Calculated properties

Within DFT-PBEsol, a neutral arsenic-on-aluminum antisite defect (site 1 of 2) in ordered Ga0.5Al0.5As [Cm, No. 8] (under -0.8% of biaxial strain in the (100) plane ({0001} on the underlying hexagonal axes), 32-atom cell, from the pure elements) is found to have a formation energy of 2.13 eV.
Within DFT-r2SCAN, a neutral tungsten-on-niobium antisite defect in MoWNb [P3m1, No. 156] (27-atom cell, from the pure elements) is found to have a formation energy of 0.14 eV.
Within DFT-PBEsol, a neutral germanium vacancy in ordered Ge1.5Si1.5N4 [P-6, No. 174] (42-atom cell, from the pure elements) is found to have a formation energy of 9.38 eV.
A neutral B vacancy in RuB2 [Pmmn] (24-atom cell, B-rich) was studied in DFT-PBEsol, where its formation energy equals 1.29 eV.